Calculated properties

crystal, system, theory, remark, result
pristine Co(0001), "surface Co atom (bonded to 9 Co, and to Zn of the adsorbate; level with the adsorbate-free surface's top heavy atom; one of 3 alike) beside the adsorbed product of the step ZnEt2 → ZnEt* + Et*, coverage 1.19 per nm²", r2SCAN ΔSCF on r2SCAN+rVV10 geometries, "its lab check passed, but had no case like this; the product may have lower forms; about the mean of a spin-split line", E_B(Co 2p3/2) − E_B(substrate Co 2p3/2) -0.03 eV; Co 2p3/2 initial-state shift vs. the substrate line -0.09 eV; final-state contribution to the Co 2p3/2 core-level shift relative to the substrate peak 0.06 eV
Si₂H₆ adsorption complex on clean Cu(100), "coverage 0.99 per nm², reacted: split into 2 × SiH3 (on Cu), 1 Si-Si bond opened", RPBE, the same calculation in r2SCAN+rVV10 missed its lab check; other products may be lower, reactive adsorption energy relative to the gas-phase molecule (negative = exothermic) -0.69 eV
the reaction Ni(CH2CHCH2)Cp(g) + 8 HCOOH(g) → Ni(s) + 16 CO(g) + 13 H2(g), -, CCSD(T) with measured sublimation enthalpies, -, "change in enthalpy on reaction, ΔH, at 298 K 10.58 eV"
OH-terminated α-cristobalite SiO₂(101) with 4.9 OH nm⁻² as single silanols, "reaction B-O-H* + InMe3 → B-O-InMe2* + CH4 (next cycle's ligand exchange; following O-H* + BCl3 → O-BCl2* + HCl and then O-BCl2* + H2O → O-BCl(OH)* + HCl and then O-BCl(OH)* + H2O → O-B(OH)2* + HCl; the grafted B is bonded to one O of the surface), 1.63 nm² cell", r2SCAN+rVV10, -, ZPVE correction to ΔE‡ referenced to the adsorbed reactants -0.11 eV; zero-point correction to E_TS − E(separated reactants) -0.05 eV; zero-point vibrational energy (ZPVE) correction to the adsorption energy prior to reaction 0.06 eV
amorphous phase of In-Ga-Zn-O with 10:1:1 cation stoichiometry, "O atom (neighbours Ga at 1.98 Å (which has 4 O), In at 2.10 Å (5 O), Zn at 2.11 Å (4 O); 2.47 Å from the defect) at an O vacancy holding one H (charge +1; as H on metal; the missing O was bonded to 1 In, 1 Ga and 1 Zn; nearest metals Ga at 1.8 Å, Zn at 2.0 Å, In at 2.2 Å, In at 3.3 Å and In at 3.7 Å)", HSE06 on r2SCAN geometries, such values missed their lab check; a learned potential made the glass; the structure isn't a minimum in HSE06, nuclear quadrupole coupling constant C_Q of ¹⁷O -4.20 MHz; EFG asymmetry parameter η 0.68
a shorted capacitor of wurtzite Zn0.67Mg0.33O (0001) between Al-ended NiAl(001) electrodes, "8 cation planes thick, ordered alloy with zigzag chains of the rarer cation, CsCl-type NiAl strained to fit the film, single domain, planes counted from the interface that the polarization points away from", r2SCAN+rVV10, not checked against measurements; an interface reacted, out-of-plane polar cation–anion displacement δ_z in cation plane 7 0.62 Å; out-of-plane polar cation–anion displacement δ_z in cation plane 8 -0.02 Å
Ta(110) + 0.8 Cl nm⁻² (terrace), "etch step *TaOCl + *Cl → TaOCl2(g) (the Ta is an adatom, and takes Cl from the terrace), 1.23 nm² cell", r2SCAN+rVV10, not checked against measurements; a higher saddle may lie on the way; the open-shell product is less sure, "overall barrier height with desorption, max(E_j − E_i) for state j after state i 5.90 eV"
amorphous Ga-Zn oxide (Ga:Zn = 1:5), "Zn atom (bonded to 4 O; 3.45 Å from the defect) at interstitial H (charge +1; as a hydroxyl; nearest metals Zn at 2.4 Å, Zn at 2.5 Å, Zn at 2.5 Å, Zn at 2.6 Å and Zn at 2.6 Å)", HSE06 on r2SCAN geometries, such values missed their lab check; a learned potential made the glass, C_Q (e²qQ/h) of ⁶⁷Zn 30.7 MHz
homogeneous gas reaction in which SiHCl₃ and GeH₄ swap ligands to yield SiH₂Cl₂ and GeH₃Cl, -, transition-state theory with Eckart tunneling on PW6B95-D3(BJ)//ωB97X-D3(BJ), not checked against measurements, log10 of the high-pressure-limit rate constant (cm³ molecule⁻¹ s⁻¹) at 100 °C -39.3; log10 of the high-pressure-limit rate constant (cm³ molecule⁻¹ s⁻¹) at 200 °C -33.7; log10 of the high-pressure-limit rate constant (cm³ molecule⁻¹ s⁻¹) at 300 °C -30.0; log10 of the high-pressure-limit rate constant (cm³ molecule⁻¹ s⁻¹) at 400 °C -27.4
"otherwise H-covered Si(001)-2×1, with its top layer of Ge", "reaction Ga(C2H5)2* → GaH(C2H5)* + C2H4(g) (β-hydride elimination; the group's β H atom goes to the Ga atom that bore the alkyl) at the two atoms of one dimer (Ge-Ga(C2H5)2 and Ge-H), 2.36 nm² cell", HSE06-D3(BJ)//r2SCAN+rVV10, not checked against measurements, "activation energy E_a 1.45 eV; E(TS) − E(adsorbed products) 0.49 eV; overall kinetic barrier (largest E_later − E_earlier over all pairs of states, counting desorption) 1.55 eV"
amorphous InGaZnO₄ cooled from the melt at 270 K/ps, "Zn atom (bonded to 4 O; 3.12 Å from the defect) at interstitial H (charge -1; as a hydroxyl; nearest metals In at 2.4 Å, In at 2.6 Å, Zn at 2.6 Å, Zn at 2.8 Å and Ga at 2.9 Å)", LAK on r2SCAN geometries, "such values missed their lab check; a learned potential made the glass; it may ionize in a larger cell; metals trap two of the electrons, and in HSE06 such forms are almost never as stable as charge +1; includes a lasting rearrangement of the glass", C_Q (e²qQ/h) of ⁶⁷Zn 23.6 MHz
bare monoclinic HfO2(-111), "C atom (in C4H9O; bonded to O and 3 C) of reacted tBuOH (split into C4H9O (on Hf) and H (on O)), coverage 0.76 per nm²", PBEsol ΔSCF on r2SCAN+rVV10 geometries, not checked against measurements; other products may be lower, core-level C 1s binding-energy shift (relative to C bonded to O and 3 C in gaseous tBuOH) -0.74 eV